## ZnInP (R-3m)
r2SCAN results
unscreened Drude ħω_p: 3.79 eV
minimum Drude plasma frequency over polarization directions: 3.13 eV
first (lowest) plasmon energy: 0.85 eV
photon-energy span of the clear window above the plasmon: 0.00 eV
solar absorptivity of the opaque material: 47 %
T_lum (film thickness 10 nm): 16 %

## La2IrGa8 (P4/mmm)
r2SCAN results
unscreened Drude ħω_p: 4.75 eV
minimum Drude plasma frequency over polarization directions: 2.87 eV
first (lowest) plasmon energy: 13.69 eV
negative of the ratio of the real to the imaginary part of the permittivity at 633 nm: 0.25
solar absorptivity of the opaque material: 34 %
T_lum (film thickness 10 nm): 19 %

## Sc2Ni2Sn (Immm)
r2SCAN results
unscreened Drude ħω_p: 3.82 eV
minimum Drude plasma frequency over polarization directions: 2.20 eV
first (lowest) plasmon energy: 14.09 eV
solar absorptivity of the opaque material: 44 %
T_lum (film thickness 10 nm): 24 %
hyperbolic spectral bandwidth Δ(ħω): 0.00 eV

## SrNiSnAs (Cmcm)
r2SCAN results
unscreened Drude ħω_p: 3.80 eV
minimum Drude plasma frequency over polarization directions: 2.94 eV
first (lowest) plasmon energy: 14.03 eV
negative of the ratio of the real to the imaginary part of the permittivity at 633 nm: 0.01
solar absorptivity of the opaque material: 46 %
T_lum (film thickness 10 nm): 32 %

## FeAgZn2 (R-3m)
r2SCAN results
unscreened Drude ħω_p: 4.69 eV
minimum Drude plasma frequency over polarization directions: 2.98 eV
first (lowest) plasmon energy: 11.00 eV
negative of the ratio of the real to the imaginary part of the permittivity at 633 nm: 0.57
solar absorptivity of the opaque material: 30 %
T_lum (film thickness 10 nm): 26 %

## NiIr3Ge4 (Pm)
r2SCAN results
unscreened Drude ħω_p: 3.73 eV
minimum Drude plasma frequency over polarization directions: 2.01 eV
first (lowest) plasmon energy: 21.04 eV
solar absorptivity of the opaque material: 50 %
T_lum (film thickness 10 nm): 28 %
hyperbolic spectral bandwidth Δ(ħω): 0.03 eV

## Cu12Zn3Si (P4/mmm)
r2SCAN results
unscreened Drude ħω_p: 7.51 eV
minimum Drude plasma frequency over polarization directions: 7.14 eV
first (lowest) plasmon energy: 13.15 eV
negative of the ratio of the real to the imaginary part of the permittivity at 633 nm: 2.3
solar absorptivity of the opaque material: 20 %
T_lum (film thickness 10 nm): 44 %

## Sc6CO5 (C2/m)
r2SCAN results
unscreened Drude ħω_p: 5.21 eV
minimum Drude plasma frequency over polarization directions: 5.05 eV
first (lowest) plasmon energy: 2.86 eV
photon-energy span of the clear window above the plasmon: 0.32 eV
negative of the ratio of the real to the imaginary part of the permittivity at 633 nm: 3.8
solar absorptivity of the opaque material: 24 %